Computed values

* ruthenium metal in P6₃/mmc, No. 194, complex of an interstitial C atom and a substitutional S_Ru defect, 96-site cell, 1.77 Å separation, no common host neighbours, C with 4 Ru neighbours: RPBE on rescaled r2SCAN geometries (remark: not checked against measurements; the interaction reaches far, so further shells and periodic images may matter) binding energy (positive if they attract) 0.460 eV